{"formula": "Be2ZnAs2", "sg": "P3m1", "xc": "PET-OMat-S (machine-learned potential)", "bulk elastic modulus [GPa]": 57}
{"formula": "tetragonal KNa2VO4", "sg": "I-42m", "xc": "r2SCAN", "electron effective mass m* [mₑ]": 2.38}